compound, case, functional, remark, result
hexagonal 2H-MoSe2 (P63/mmc) with Se sites 2.08% occupied by P (6.7×10²⁰ dopants/cm³), "neutral dopants periodically arranged in the layered bulk, cell fixed to the undoped r2SCAN+rVV10 one, spin-orbit interaction omitted", r2SCAN on r2SCAN+rVV10 geometries, not checked against measurements, calculated Eg (undoped host) 0.998 eV
"Sb-substituted 3C-SiC (F-43m, 0.926% of the Si sublattice, dopant concentration 4.5×10²⁰ cm⁻³)", "periodic neutral impurities, r2SCAN lattice of the undoped host, spin-orbit coupling neglected", DFT-r2SCAN, not checked against measurements, calculated Eg (undoped host) 1.720 eV
3C-SiC (space group F-43m) doped with 1.5×10²¹ cm⁻³ Al occupying 3.12% of the C sites, "periodic neutral impurities, r2SCAN lattice of the undoped host, spin-orbit coupling neglected", HSE06 on r2SCAN geometries, not checked against measurements, calculated Eg (undoped host) 2.223 eV
2H-WSe2 (P63/mmc) with As on 1% of the Se sites (3.2×10²⁰ cm⁻³), "bulk layered crystal, periodic array of neutral dopants, at the undoped r2SCAN+rVV10 lattice, no spin-orbit coupling", TASK on r2SCAN+rVV10 geometries, not checked against measurements, calculated Eg (undoped host) 1.395 eV
heavily Sb-doped 4H-SiC (P6_3mc) with 2.08% substitution on the Si sublattice (1.0×10²¹ cm⁻³), "periodically repeated neutral dopants, h site coordinated by 4 C, r2SCAN lattice constants of the pristine host, site symmetry 3m, no SOC", HSE06 on r2SCAN geometries, not checked against measurements, calculated Eg (undoped host) 3.136 eV
bulk SnO2 (P42/mnm) in which Sb substitutes for 6.25 mol% of the Sn (dopant density 1.7×10²¹ cm⁻³), "periodic neutral impurities, r2SCAN lattice of the undoped host, spin-orbit coupling neglected", DFT-r2SCAN, not checked against measurements, calculated Eg (undoped host) 1.787 eV
"Ga-doped 4H-SiC (P6₃mc, 1.56% of Si sites substituted, 7.6×10²⁰ cm⁻³)", "periodically repeated neutral dopants, h site coordinated by 4 C, r2SCAN lattice constants of the pristine host, site symmetry 3m, no SOC", HSE06 on r2SCAN geometries, not checked against measurements, calculated Eg (undoped host) 3.136 eV
heavily doped SiGe (F-43m) with 1.56% substitution of Ge by Sb ([Sb] = 3.7×10²⁰ cm⁻³), "ordered-alloy model without spin-orbit coupling, periodic arrangement of neutral dopant atoms, undoped bulk r2SCAN cell dimensions", TASK on r2SCAN geometries, not checked against measurements, calculated Eg (undoped host) 1.105 eV
heavily boron-doped β-Ga2O3 (C2/m) with dopants occupying 4.17% of the gallium sites (1.6×10²¹ atoms/cm³), "neutral dopants periodically arranged on Cs sites with 4-fold oxygen coordination, undoped lattice constants from r2SCAN, SOC omitted", DFT-r2SCAN, not checked against measurements, calculated Eg (undoped host) 2.964 eV
3C-SiC (space group F-43m) doped with 1.5×10²¹ cm⁻³ Ga occupying 3.12% of the C sites, "periodic neutral impurities, r2SCAN lattice of the undoped host, spin-orbit coupling neglected", DFT-r2SCAN, not checked against measurements, calculated Eg (undoped host) 1.720 eV
4H-SiC (P63mc) with Ga on 1.56% of the C sites (7.6×10²⁰ cm⁻³), "periodic array of neutral dopants, site beside 4 Si (hexagonal), at the undoped r2SCAN lattice, site symmetry 3m, no spin-orbit coupling", HSE06 on r2SCAN geometries, not checked against measurements, calculated Eg (undoped host) 3.136 eV
β-Ga2O3 (C2/m) with Sb on 8.33% of the Ga sites (3.2×10²¹ cm⁻³), "periodic array of neutral dopants, site beside 6 O, at the undoped r2SCAN lattice, site symmetry m, no spin-orbit coupling", HSE06 on r2SCAN geometries, not checked against measurements, calculated Eg (undoped host) 4.151 eV; calculated energy gap between the highest occupied and lowest unoccupied bands of the doped cell on the k-point mesh 2.315 eV
"1.85 at.% P-substituted Ge (Fd-3m, impurity density 8.1×10²⁰ cm⁻³)", "non-SOC calculation, ordered array of neutral impurities, host at its undoped r2SCAN lattice constants, conduction band edge defined at L", HSE06 on r2SCAN geometries, not checked against measurements; the band edge that is followed isn't the host's outermost in this method, calculated Eg (undoped host) 0.752 eV
4H-SiC (P63mc) with Sn on 1.56% of the C sites (7.6×10²⁰ cm⁻³), "periodic array of neutral dopants, site beside 4 Si (hexagonal), at the undoped r2SCAN lattice, site symmetry 3m, no spin-orbit coupling", HSE06 on r2SCAN geometries, not checked against measurements, calculated Eg (undoped host) 3.136 eV
ZnO (space group P63mc) doped with 2.6×10²¹ cm⁻³ H (6.25% of the O sublattice), "ordered doping, neutral 3m-symmetry centers, lattice parameters constrained to undoped r2SCAN values, excluding spin-orbit coupling", LAK on r2SCAN geometries, not checked against measurements, calculated Eg (undoped host) 1.464 eV
ZnO (space group P63mc) doped with 1.2×10²¹ cm⁻³ H (2.78% of the O sublattice), "ordered doping, neutral 3m-symmetry centers, lattice parameters constrained to undoped r2SCAN values, excluding spin-orbit coupling", TASK on r2SCAN geometries, not checked against measurements, calculated Eg (undoped host) 2.069 eV